PBE0-D3(BJ)//ωB97X-D3(BJ) run on the gas-phase dissociation LaFCl2 → LaCl2 + F (remark: not checked against measurements) finished: dissociation energy at 0 K = 6.62 eV
B2GP-PLYP-D3(BJ)//ωB97X-D3(BJ) run on the gas-phase dissociation WO(OMe) → WO + OCH3 (remark: not checked against measurements; a ground state's spin is unsure) finished: dissociation energy at 0 K = 4.44 eV
CCSD(T)//ωB97X-D3(BJ) run on the gas-phase dissociation H3PO4 → HOPO2OH + H, parent molecule: phosphoric acid (remark: not checked against measurements) finished: dissociation energy at 0 K = 4.91 eV
B2GP-PLYP-D3(BJ)//ωB97X-D3(BJ) run on IrClBr → IrBr + Cl (gas phase) (remark: not checked against measurements) finished: dissociation energy at 0 K = 3.86 eV
B2GP-PLYP-D3(BJ)//ωB97X-D3(BJ) run on gas-phase dissociation BuPO3H2 → CH3CH2CH2CH2P(O)OH + OH, parent molecule: butylphosphonic acid (remark: not checked against measurements) finished: dissociation energy at 0 K = 5.03 eV
PBE0-D3(BJ)//ωB97X-D3(BJ) run on gas-phase dissociation HfBr(NMe2)3 → Hf(NMe2)3 + Br (remark: not checked against measurements) finished: dissociation energy at 0 K = 4.98 eV
PBE0-D3(BJ)//ωB97X-D3(BJ) run on SiH3(NH2) → SiH2(NH2) + H (gas phase) (remark: not checked against measurements) finished: dissociation energy at 0 K = 3.63 eV
ωB97M-V//ωB97X-D3(BJ) run on the gas-phase dissociation BF(NH3) → B(NH3) + F (remark: not checked against measurements) finished: dissociation energy at 0 K = 7.39 eV
PBE0-D3(BJ)//ωB97X-D3(BJ) run on the gas-phase dissociation SiH2Cl → SiHCl + H (remark: not checked against measurements) finished: dissociation energy at 0 K = 2.58 eV
PBE0-D3(BJ)//ωB97X-D3(BJ) run on the gas-phase dissociation InMeBr → InMe + Br (remark: not checked against measurements) finished: dissociation energy at 0 K = 2.36 eV
B2GP-PLYP-D3(BJ)//ωB97X-D3(BJ) run on gas-phase dissociation SiF3(OtBu) → SiF3 + OtBu (remark: not checked against measurements) finished: dissociation energy at 0 K = 5.52 eV
r2SCAN-D4//ωB97X-D3(BJ) run on BCl(PH3) → B(PH3) + Cl (gas phase) (remark: not checked against measurements; a ground state's spin is unsure; the neutral has a lower form) finished: dissociation energy at 0 K = 4.60 eV
CCSD(T)//ωB97X-D3(BJ) run on gas-phase dissociation YMeCl2 → YCl2 + CH3 (remark: not checked against measurements) finished: dissociation energy at 0 K = 2.89 eV
PBE0-D3(BJ)//ωB97X-D3(BJ) run on SiH2F → SiH2 + F (gas phase) (remark: not checked against measurements) finished: dissociation energy at 0 K = 5.42 eV
PBE0-D3(BJ)//ωB97X-D3(BJ) run on gas-phase dissociation BH3(NMe3) → BH3 + NMe3 (remark: not checked against measurements) finished: dissociation energy at 0 K = 1.59 eV
CCSD(T)//ωB97X-D3(BJ) run on TiH2Cl2 → TiHCl2 + H (gas phase) (remark: not checked against measurements; some of this molecule's thresholds have a large triples correction) finished: dissociation energy at 0 K = 2.33 eV
B2GP-PLYP-D3(BJ)//ωB97X-D3(BJ) run on the gas-phase dissociation W(CO)(NH3) → W(CO) + NH3 (remark: not checked against measurements; a ground state's spin is unsure) finished: dissociation energy at 0 K = 1.57 eV
CCSD(T)//ωB97X-D3(BJ) run on SiHI → SiI + H (gas phase) (remark: not checked against measurements) finished: dissociation energy at 0 K = 3.04 eV
CCSD(T)//ωB97X-D3(BJ) run on the gas-phase dissociation HfCl2(OEt) → HfCl(OEt) + Cl (remark: not checked against measurements; the spin-orbit correction may lower a closed shell slightly too much) finished: dissociation energy at 0 K = 4.98 eV
PBE0-D3(BJ)//ωB97X-D3(BJ) run on vapor-phase BCl(OH2) splitting into neutral BCl and H2O fragments (remark: not checked against measurements) finished: dissociation energy at 0 K = 0.14 eV
PBE0-D3(BJ)//ωB97X-D3(BJ) run on gas-phase dissociation Sn(NHMe)4 → Sn(NHMe)3 + NHMe (remark: not checked against measurements) finished: dissociation energy at 0 K = 2.51 eV
CCSD(T)//ωB97X-D3(BJ) run on the gas-phase dissociation AlMe(NEt2) → AlMe + NEt2 (remark: not checked against measurements) finished: dissociation energy at 0 K = 2.36 eV
PBE0-D3(BJ)//ωB97X-D3(BJ) run on the gas-phase dissociation CoOCl2 → CoCl2 + O (remark: not checked against measurements) finished: dissociation energy at 0 K = 1.67 eV
B2GP-PLYP-D3(BJ)//ωB97X-D3(BJ) run on the gas-phase dissociation InHF → InF + H (remark: not checked against measurements) finished: dissociation energy at 0 K = 0.56 eV